Q: What does r2SCAN+rVV10 give for a pseudomorphic Re overlayer on W(100) (remark: this method missed its lab check on wetting; the slab's magnetism may be an artefact)?
A: The ΔE_f (ML 1) per atom vs. unstrained bulk metal, negative for wetting is -0.47 eV, the formation energy per atom of monolayer 2 relative to the unstrained bulk metal is 0.30 eV, the formation energy per atom of monolayer 3 relative to the unstrained bulk metal is 0.13 eV, the γ(1 ML/substrate) − γ(bare substrate), with μ_metal = E_bulk is -0.75 J/m2, the −E_ads per atom for the first monolayer, relative to free atoms (positive = bound) is 8.43 eV and the energy per atom to bury the first monolayer beneath the top substrate layer is 0.37 eV.

Task: estimate the r2SCAN+rVV10 result for pseudomorphic Ti on bare WC(0001), ending in W (remark: this method missed its lab check on wetting).
Answer: ΔE_f (ML 1) per atom vs. unstrained bulk metal, negative for wetting -0.37 eV, formation energy per atom of monolayer 2 relative to the unstrained bulk metal -0.05 eV, formation energy per atom of monolayer 3 relative to the unstrained bulk metal 0.05 eV, γ(1 ML/substrate) − γ(bare substrate), with μ_metal = E_bulk -0.81 J/m2 and −E_ads per atom for the first monolayer, relative to free atoms (positive = bound) 5.24 eV

Q: What does r2SCAN+rVV10 give for a pseudomorphic Pt overlayer on Os(0001) (remark: this method missed its lab check on wetting)?
A: The ΔE_f (ML 1) per atom vs. unstrained bulk metal, negative for wetting is -0.66 eV, the formation energy per atom of monolayer 2 relative to the unstrained bulk metal is -0.01 eV, the formation energy per atom of monolayer 3 relative to the unstrained bulk metal is 0.08 eV, the γ(1 ML/substrate) − γ(bare substrate), with μ_metal = E_bulk is -1.64 J/m2, the −E_ads per atom for the first monolayer, relative to free atoms (positive = bound) is 6.77 eV and the energy per atom to bury the first monolayer beneath the top substrate layer is 1.19 eV.

Task: estimate the RPBE result for a pseudomorphic Re overlayer on Pd(111) (remark: the same calculation in r2SCAN+rVV10 missed its lab check on wetting; the slab's magnetism may be an artefact).
Answer: ΔE_f (ML 1) per atom vs. unstrained bulk metal, negative for wetting 0.90 eV, formation energy per atom of monolayer 2 relative to the unstrained bulk metal -0.40 eV, formation energy per atom of monolayer 3 relative to the unstrained bulk metal 0.11 eV, γ(1 ML/substrate) − γ(bare substrate), with μ_metal = E_bulk 2.10 J/m2, −E_ads per atom for the first monolayer, relative to free atoms (positive = bound) 6.14 eV and energy per atom to bury the first monolayer beneath the top substrate layer -0.87 eV

Q: What does RPBE give for pseudomorphic Ta on W(110) (remark: the same calculation in r2SCAN+rVV10 missed its lab check on wetting)?
A: The ΔE_f (ML 1) per atom vs. unstrained bulk metal, negative for wetting is -0.42 eV, the formation energy per atom of monolayer 2 relative to the unstrained bulk metal is -0.03 eV, the formation energy per atom of monolayer 3 relative to the unstrained bulk metal is 0.09 eV, the γ(1 ML/substrate) − γ(bare substrate), with μ_metal = E_bulk is -0.94 J/m2, the −E_ads per atom for the first monolayer, relative to free atoms (positive = bound) is 7.90 eV and the energy per atom to bury the first monolayer beneath the top substrate layer is 0.18 eV.

Task: estimate the RPBE result for a pseudomorphic Cu overlayer on Zn(0001) (remark: the same calculation in r2SCAN+rVV10 missed its lab check on wetting).
Answer: ΔE_f (ML 1) per atom vs. unstrained bulk metal, negative for wetting 0.34 eV, formation energy per atom of monolayer 2 relative to the unstrained bulk metal 0.00 eV, formation energy per atom of monolayer 3 relative to the unstrained bulk metal 0.01 eV, γ(1 ML/substrate) − γ(bare substrate), with μ_metal = E_bulk 0.87 J/m2, −E_ads per atom for the first monolayer, relative to free atoms (positive = bound) 2.70 eV and energy per atom to bury the first monolayer beneath the top substrate layer -0.36 eV

Q: What does DFT (PBEsol) give for a pseudomorphic W overlayer on clean MgO(100) (remark: the same calculation in r2SCAN+rVV10 missed its lab check on wetting)?
A: The ΔE_f (ML 1) per atom vs. unstrained bulk metal, negative for wetting is 3.60 eV, the formation energy per atom of monolayer 2 relative to the unstrained bulk metal is -0.04 eV, the formation energy per atom of monolayer 3 relative to the unstrained bulk metal is 0.49 eV, the γ(1 ML/substrate) − γ(bare substrate), with μ_metal = E_bulk is 6.56 J/m2 and the −E_ads per atom for the first monolayer, relative to free atoms (positive = bound) is 5.54 eV.

Q: What does r2SCAN+rVV10 give for a pseudomorphic Ni overlayer on Nb(110) (remark: this method missed its lab check on wetting)?
A: The ΔE_f (ML 1) per atom vs. unstrained bulk metal, negative for wetting is 0.02 eV, the formation energy per atom of monolayer 2 relative to the unstrained bulk metal is 0.60 eV, the formation energy per atom of monolayer 3 relative to the unstrained bulk metal is 0.51 eV, the γ(1 ML/substrate) − γ(bare substrate), with μ_metal = E_bulk is 0.04 J/m2, the −E_ads per atom for the first monolayer, relative to free atoms (positive = bound) is 4.83 eV and the energy per atom to bury the first monolayer beneath the top substrate layer is 0.27 eV.

Task: estimate the DFT (PBEsol) result for pseudomorphic Pt on Nb(110) (remark: the same calculation in r2SCAN+rVV10 missed its lab check on wetting).
Answer: ΔE_f (ML 1) per atom vs. unstrained bulk metal, negative for wetting -1.02 eV, formation energy per atom of monolayer 2 relative to the unstrained bulk metal 0.40 eV, formation energy per atom of monolayer 3 relative to the unstrained bulk metal 0.20 eV, γ(1 ML/substrate) − γ(bare substrate), with μ_metal = E_bulk -2.17 J/m2 and energy per atom to bury the first monolayer beneath the top substrate layer 0.42 eV

Q: What does DFT (PBEsol) give for a pseudomorphic Mo overlayer on Rh(100) (remark: the same calculation in r2SCAN+rVV10 missed its lab check on wetting)?
A: The ΔE_f (ML 1) per atom vs. unstrained bulk metal, negative for wetting is 0.22 eV, the formation energy per atom of monolayer 2 relative to the unstrained bulk metal is 0.03 eV, the formation energy per atom of monolayer 3 relative to the unstrained bulk metal is 0.44 eV, the γ(1 ML/substrate) − γ(bare substrate), with μ_metal = E_bulk is 0.49 J/m2, the −E_ads per atom for the first monolayer, relative to free atoms (positive = bound) is 6.90 eV and the energy per atom to bury the first monolayer beneath the top substrate layer is -0.91 eV.

Task: estimate the DFT (PBEsol) result for a pseudomorphic Ti overlayer on Au(111) (remark: the same calculation in r2SCAN+rVV10 missed its lab check on wetting).
Answer: ΔE_f (ML 1) per atom vs. unstrained bulk metal, negative for wetting 0.29 eV, formation energy per atom of monolayer 2 relative to the unstrained bulk metal -0.23 eV, formation energy per atom of monolayer 3 relative to the unstrained bulk metal 0.08 eV, γ(1 ML/substrate) − γ(bare substrate), with μ_metal = E_bulk 0.65 J/m2, −E_ads per atom for the first monolayer, relative to free atoms (positive = bound) 5.53 eV and energy per atom to bury the first monolayer beneath the top substrate layer -0.99 eV

Q: What does r2SCAN+rVV10 give for a pseudomorphic Zn overlayer on V(110) (remark: this method missed its lab check on wetting; the program warned about an electronic state; the slab's magnetism may be an artefact)?
A: The ΔE_f (ML 1) per atom vs. unstrained bulk metal, negative for wetting is -0.67 eV, the γ(1 ML/substrate) − γ(bare substrate), with μ_metal = E_bulk is -1.72 J/m2 and the −E_ads per atom for the first monolayer, relative to free atoms (positive = bound) is 2.36 eV.

Task: estimate the DFT (PBEsol) result for a pseudomorphic Rh overlayer on clean MgO(100) (remark: the same calculation in r2SCAN+rVV10 missed its lab check on wetting).
Answer: ΔE_f (ML 1) per atom vs. unstrained bulk metal, negative for wetting 2.60 eV, formation energy per atom of monolayer 2 relative to the unstrained bulk metal -0.08 eV, formation energy per atom of monolayer 3 relative to the unstrained bulk metal 0.26 eV, γ(1 ML/substrate) − γ(bare substrate), with μ_metal = E_bulk 4.74 J/m2 and −E_ads per atom for the first monolayer, relative to free atoms (positive = bound) 4.07 eV

Q: What does r2SCAN+rVV10 give for a pseudomorphic Ti overlayer on W(100) (remark: this method missed its lab check on wetting; the slab's magnetism may be an artefact)?
A: The ΔE_f (ML 1) per atom vs. unstrained bulk metal, negative for wetting is -1.75 eV, the formation energy per atom of monolayer 2 relative to the unstrained bulk metal is 0.02 eV, the formation energy per atom of monolayer 3 relative to the unstrained bulk metal is 0.09 eV, the γ(1 ML/substrate) − γ(bare substrate), with μ_metal = E_bulk is -2.80 J/m2, the −E_ads per atom for the first monolayer, relative to free atoms (positive = bound) is 6.62 eV and the energy per atom to bury the first monolayer beneath the top substrate layer is 1.63 eV.

Task: estimate the RPBE result for pseudomorphic copper on the bare (100) face of cubic-phase TaN (remark: the same calculation in r2SCAN+rVV10 missed its lab check on wetting; depends on the slab's thickness, as the crystal is unstable; includes a change of the substrate itself; a soft, vacancy-free slab, unlike the real crystal; the slab's layers can slide, which moves energies by 0.2 eV).
Answer: ΔE_f (ML 1) per atom vs. unstrained bulk metal, negative for wetting 0.66 eV, γ(1 ML/substrate) − γ(bare substrate), with μ_metal = E_bulk 1.09 J/m2 and −E_ads per atom for the first monolayer, relative to free atoms (positive = bound) 2.38 eV

Q: What does DFT (PBEsol) give for a pseudomorphic Fe overlayer on Rh(111) (remark: the same calculation in r2SCAN+rVV10 missed its lab check on wetting)?
A: The ΔE_f (ML 1) per atom vs. unstrained bulk metal, negative for wetting is 0.23 eV, the γ(1 ML/substrate) − γ(bare substrate), with μ_metal = E_bulk is 0.60 J/m2, the −E_ads per atom for the first monolayer, relative to free atoms (positive = bound) is 5.42 eV and the energy per atom to bury the first monolayer beneath the top substrate layer is -0.38 eV.

Q: What does rev-vdW-DF2 give for pseudomorphic Ru on Re(0001) (remark: the same calculation in r2SCAN+rVV10 missed its lab check on wetting)?
A: The ΔE_f (ML 1) per atom vs. unstrained bulk metal, negative for wetting is -0.29 eV, the formation energy per atom of monolayer 2 relative to the unstrained bulk metal is 0.28 eV, the formation energy per atom of monolayer 3 relative to the unstrained bulk metal is 0.01 eV, the γ(1 ML/substrate) − γ(bare substrate), with μ_metal = E_bulk is -0.70 J/m2, the −E_ads per atom for the first monolayer, relative to free atoms (positive = bound) is 7.45 eV and the energy per atom to bury the first monolayer beneath the top substrate layer is 0.27 eV.

Task: estimate the rev-vdW-DF2 result for a pseudomorphic W overlayer on Au(100) (remark: the same calculation in r2SCAN+rVV10 missed its lab check on wetting; a stack has a lower form in a 2×2 cell).
Answer: ΔE_f (ML 1) per atom vs. unstrained bulk metal, negative for wetting 2.27 eV, formation energy per atom of monolayer 2 relative to the unstrained bulk metal -0.03 eV, formation energy per atom of monolayer 3 relative to the unstrained bulk metal 0.63 eV, γ(1 ML/substrate) − γ(bare substrate), with μ_metal = E_bulk 4.25 J/m2, −E_ads per atom for the first monolayer, relative to free atoms (positive = bound) 6.46 eV and energy per atom to bury the first monolayer beneath the top substrate layer -1.30 eV

Q: What does RPBE give for a pseudomorphic Pt overlayer on clean TaC(100) (remark: the same calculation in r2SCAN+rVV10 missed its lab check on wetting)?
A: The ΔE_f (ML 1) per atom vs. unstrained bulk metal, negative for wetting is 0.41 eV, the formation energy per atom of monolayer 2 relative to the unstrained bulk metal is 0.06 eV, the formation energy per atom of monolayer 3 relative to the unstrained bulk metal is 0.17 eV, the γ(1 ML/substrate) − γ(bare substrate), with μ_metal = E_bulk is 0.66 J/m2 and the −E_ads per atom for the first monolayer, relative to free atoms (positive = bound) is 4.42 eV.

Task: estimate the DFT (PBEsol) result for a pseudomorphic Ru overlayer on Ni(100) (remark: the same calculation in r2SCAN+rVV10 missed its lab check on wetting).
Answer: ΔE_f (ML 1) per atom vs. unstrained bulk metal, negative for wetting 0.58 eV, γ(1 ML/substrate) − γ(bare substrate), with μ_metal = E_bulk 1.54 J/m2 and −E_ads per atom for the first monolayer, relative to free atoms (positive = bound) 7.19 eV

Task: estimate the RPBE result for pseudomorphic Fe on TiN(111), with a full layer of O in the places of the next N (remark: the same calculation in r2SCAN+rVV10 missed its lab check on wetting; an idealized termination).
Answer: ΔE_f (ML 1) per atom vs. unstrained bulk metal, negative for wetting 1.67 eV, formation energy per atom of monolayer 2 relative to the unstrained bulk metal -0.08 eV, formation energy per atom of monolayer 3 relative to the unstrained bulk metal 0.56 eV, γ(1 ML/substrate) − γ(bare substrate), with μ_metal = E_bulk 3.46 J/m2 and −E_ads per atom for the first monolayer, relative to free atoms (positive = bound) 2.60 eV

Task: estimate the DFT (PBEsol) result for a pseudomorphic Cu overlayer on Nb(110) (remark: the same calculation in r2SCAN+rVV10 missed its lab check on wetting).
Answer: ΔE_f (ML 1) per atom vs. unstrained bulk metal, negative for wetting -0.05 eV, formation energy per atom of monolayer 2 relative to the unstrained bulk metal 0.22 eV, formation energy per atom of monolayer 3 relative to the unstrained bulk metal 0.36 eV, γ(1 ML/substrate) − γ(bare substrate), with μ_metal = E_bulk -0.10 J/m2, −E_ads per atom for the first monolayer, relative to free atoms (positive = bound) 4.12 eV and energy per atom to bury the first monolayer beneath the top substrate layer 0.75 eV

Task: estimate the DFT (PBEsol) result for a pseudomorphic Ag overlayer on Fe(100) (remark: the same calculation in r2SCAN+rVV10 missed its lab check on wetting).
Answer: ΔE_f (ML 1) per atom vs. unstrained bulk metal, negative for wetting -0.37 eV, formation energy per atom of monolayer 2 relative to the unstrained bulk metal -0.01 eV, formation energy per atom of monolayer 3 relative to the unstrained bulk metal 0.02 eV, γ(1 ML/substrate) − γ(bare substrate), with μ_metal = E_bulk -0.77 J/m2, −E_ads per atom for the first monolayer, relative to free atoms (positive = bound) 3.46 eV and energy per atom to bury the first monolayer beneath the top substrate layer 1.43 eV

Task: estimate the rev-vdW-DF2 result for a pseudomorphic W overlayer on Pd(111) (remark: the same calculation in r2SCAN+rVV10 missed its lab check on wetting).
Answer: ΔE_f (ML 1) per atom vs. unstrained bulk metal, negative for wetting 0.69 eV, formation energy per atom of monolayer 2 relative to the unstrained bulk metal 0.27 eV, formation energy per atom of monolayer 3 relative to the unstrained bulk metal 0.39 eV, γ(1 ML/substrate) − γ(bare substrate), with μ_metal = E_bulk 1.65 J/m2, −E_ads per atom for the first monolayer, relative to free atoms (positive = bound) 8.05 eV and energy per atom to bury the first monolayer beneath the top substrate layer -0.92 eV

Task: estimate the r2SCAN+rVV10 result for a pseudomorphic Rh overlayer on Pt(110) (remark: this method missed its lab check on wetting; the slab's magnetism may be an artefact).
Answer: ΔE_f (ML 1) per atom vs. unstrained bulk metal, negative for wetting 0.12 eV, formation energy per atom of monolayer 2 relative to the unstrained bulk metal 0.17 eV, formation energy per atom of monolayer 3 relative to the unstrained bulk metal 0.09 eV, γ(1 ML/substrate) − γ(bare substrate), with μ_metal = E_bulk 0.17 J/m2, −E_ads per atom for the first monolayer, relative to free atoms (positive = bound) 5.67 eV and energy per atom to bury the first monolayer beneath the top substrate layer -0.09 eV

Task: estimate the rev-vdW-DF2 result for pseudomorphic Ru on Ir(111) (remark: the same calculation in r2SCAN+rVV10 missed its lab check on wetting).
Answer: ΔE_f (ML 1) per atom vs. unstrained bulk metal, negative for wetting 0.22 eV, formation energy per atom of monolayer 2 relative to the unstrained bulk metal -0.11 eV, formation energy per atom of monolayer 3 relative to the unstrained bulk metal -0.04 eV, γ(1 ML/substrate) − γ(bare substrate), with μ_metal = E_bulk 0.55 J/m2, −E_ads per atom for the first monolayer, relative to free atoms (positive = bound) 6.94 eV and energy per atom to bury the first monolayer beneath the top substrate layer -0.35 eV

Q: What does r2SCAN+rVV10 give for a pseudomorphic Pd overlayer on Ru(0001) (remark: this method missed its lab check on wetting; this method wrongly makes the bulk metal magnetic)?
A: The ΔE_f (ML 1) per atom vs. unstrained bulk metal, negative for wetting is -0.47 eV, the formation energy per atom of monolayer 2 relative to the unstrained bulk metal is 0.04 eV, the formation energy per atom of monolayer 3 relative to the unstrained bulk metal is 0.05 eV and the γ(1 ML/substrate) − γ(bare substrate), with μ_metal = E_bulk is -1.19 J/m2.

Q: What does DFT (PBEsol) give for a pseudomorphic Ir overlayer on Rh(110) (remark: the same calculation in r2SCAN+rVV10 missed its lab check on wetting)?
A: The ΔE_f (ML 1) per atom vs. unstrained bulk metal, negative for wetting is 0.31 eV, the formation energy per atom of monolayer 2 relative to the unstrained bulk metal is -0.11 eV, the formation energy per atom of monolayer 3 relative to the unstrained bulk metal is 0.08 eV, the γ(1 ML/substrate) − γ(bare substrate), with μ_metal = E_bulk is 0.49 J/m2, the −E_ads per atom for the first monolayer, relative to free atoms (positive = bound) is 8.07 eV and the energy per atom to bury the first monolayer beneath the top substrate layer is -0.39 eV.

Q: What does rev-vdW-DF2 give for a pseudomorphic Ti overlayer on Al(110) (remark: the same calculation in r2SCAN+rVV10 missed its lab check on wetting)?
A: The ΔE_f (ML 1) per atom vs. unstrained bulk metal, negative for wetting is 0.43 eV, the formation energy per atom of monolayer 2 relative to the unstrained bulk metal is -0.13 eV, the formation energy per atom of monolayer 3 relative to the unstrained bulk metal is 0.03 eV, the γ(1 ML/substrate) − γ(bare substrate), with μ_metal = E_bulk is 0.60 J/m2, the −E_ads per atom for the first monolayer, relative to free atoms (positive = bound) is 4.95 eV and the energy per atom to bury the first monolayer beneath the top substrate layer is -1.11 eV.

Task: estimate the RPBE result for a pseudomorphic Ru overlayer on Hf(0001) (remark: the same calculation in r2SCAN+rVV10 missed its lab check on wetting; the slab's magnetism may be an artefact).
Answer: ΔE_f (ML 1) per atom vs. unstrained bulk metal, negative for wetting -0.08 eV, formation energy per atom of monolayer 2 relative to the unstrained bulk metal 1.55 eV, formation energy per atom of monolayer 3 relative to the unstrained bulk metal 0.68 eV, γ(1 ML/substrate) − γ(bare substrate), with μ_metal = E_bulk -0.13 J/m2, −E_ads per atom for the first monolayer, relative to free atoms (positive = bound) 6.05 eV and energy per atom to bury the first monolayer beneath the top substrate layer -0.32 eV

Q: What does DFT (PBEsol) give for a pseudomorphic Cu overlayer on Ir(110) (remark: the same calculation in r2SCAN+rVV10 missed its lab check on wetting)?
A: The ΔE_f (ML 1) per atom vs. unstrained bulk metal, negative for wetting is -0.63 eV, the formation energy per atom of monolayer 2 relative to the unstrained bulk metal is 0.00 eV, the formation energy per atom of monolayer 3 relative to the unstrained bulk metal is 0.12 eV, the γ(1 ML/substrate) − γ(bare substrate), with μ_metal = E_bulk is -0.97 J/m2, the −E_ads per atom for the first monolayer, relative to free atoms (positive = bound) is 4.70 eV and the energy per atom to bury the first monolayer beneath the top substrate layer is 1.06 eV.

Task: estimate the r2SCAN+rVV10 result for a pseudomorphic Al overlayer on Mg(0001) (remark: this method missed its lab check on wetting).
Answer: ΔE_f (ML 1) per atom vs. unstrained bulk metal, negative for wetting 0.46 eV, formation energy per atom of monolayer 2 relative to the unstrained bulk metal 0.17 eV, formation energy per atom of monolayer 3 relative to the unstrained bulk metal 0.14 eV, γ(1 ML/substrate) − γ(bare substrate), with μ_metal = E_bulk 0.85 J/m2, −E_ads per atom for the first monolayer, relative to free atoms (positive = bound) 3.28 eV and energy per atom to bury the first monolayer beneath the top substrate layer -0.25 eV